Calculations on interstitial Au in wurtzite GaN [P63mc] (charge +1) with r²SCAN (remark: such values missed their lab check, which had only other elements) yield an initial-state Ga 2p binding-energy shift from the perfect crystal (one atom 5.1 Å from the defect's centre) of 0.76 eV.
Calculations on the Mg_{Ga}–O_{P} pair in zincblende gallium(III) phosphide [F4̄3m] (charge state -2) with r²SCAN (remark: such values missed their lab check, which had only other elements; one k-point can split like atoms by about 0.3 eV) yield an initial-state Ga 2p binding-energy shift from the perfect crystal (one atom 4.1 Å from the defect's centre) of -0.61 eV, an initial-state Ga 2p binding-energy shift from the perfect crystal (one atom 4.4 Å from the defect's centre) of -0.47 eV, an initial-state P 2p binding-energy shift from the perfect crystal (mean over 2 atoms 4.4 Å from the defect's centre, the lower in value of 2 sorts there) of -0.85 eV, an initial-state P 2p binding-energy shift from the perfect crystal (mean over 2 atoms 4.4 Å from the defect's centre, the higher in value of 2 sorts there) of -0.39 eV and an initial-state Ga 2p binding-energy shift from the perfect crystal (mean over 2 atoms 4.5 Å from the defect's centre) of -0.72 eV.
With r²SCAN, we obtain for C on As's site next to Sn on In's site in CuAu-I ordered InGaAs2 [P-4m2] (In and Ga in alternate (001) planes (the real alloy is mostly random), charge 0) (remark: such values missed their lab check, which had only other elements; one k-point can split like atoms by about 0.3 eV) an initial-state Ga 2p binding-energy shift from the perfect crystal (mean over 2 atoms 2.7 Å from the defect's centre) of -0.04 eV, an initial-state In 3d binding-energy shift from the perfect crystal (one atom 2.8 Å from the defect's centre) of 0.04 eV, an initial-state Ga 2p binding-energy shift from the perfect crystal (one atom 4.3 Å from the defect's centre) of 0.00 eV, an initial-state Ga 2p binding-energy shift from the perfect crystal (mean over 2 atoms 5.4 Å from the defect's centre) of 0.14 eV, an initial-state In 3d binding-energy shift from the perfect crystal (one atom 5.8 Å from the defect's centre) of -0.10 eV and an initial-state Ga 2p binding-energy shift from the perfect crystal (mean over 2 atoms 5.8 Å from the defect's centre) of -0.10 eV.
Calculations on the Ca_{Ga}–Li_{Ga} pair in monoclinic gallia (Ga site (4 × O, 1.84–1.87 Å) + Ga site (6 × O, 1.94–2.07 Å), q = -1) with r²SCAN (remark: such values missed their lab check, which had only other elements) yield an initial-state Ga 2p binding-energy shift from the perfect crystal (one atom 2.6 Å from the defect's centre) of -0.82 eV and an initial-state Ga 2p binding-energy shift from the perfect crystal (one atom 4.1 Å from the defect's centre) of -0.48 eV.